DFT results

When the silicon-hydrogen pair (Si(Hf)–H(i)) in HfO2 in Pca2_1 is calculated with hybrid DFT (HSE06), the complex binding energy (Fermi level at the host's own trapped hole's level, positive = bound) is 0.15 eV, the complex binding energy (EF at midgap, positive = bound) is 0.82 eV, the complex binding energy (EF at the CBM, positive = bound) is -0.55 eV and the complex binding energy (neutral pair from neutral constituents, positive = bound) is 1.40 eV.